{"formula": "rhombohedral CsLuS2", "sg": "R-3m", "xc": "PET-OMat-S (machine-learned potential)", "G_VRH [GPa]": 25.83, "modulus of elasticity (Hill average) [GPa]": 64.67, "ν (Hill average)": 0.252, "longitudinal sound speed in the polycrystalline material [km s⁻¹]": 3.766, "transverse sound velocity vt of the polycrystalline aggregate [km s⁻¹]": 2.170, "Debye temperature from elastic constants [K]": 235.8}
{"formula": "monoclinic In4AlGa3S3Se5", "sg": "Pm", "xc": "PBE+D3(BJ)", "formation energy per atom [eV/atom]": -0.6}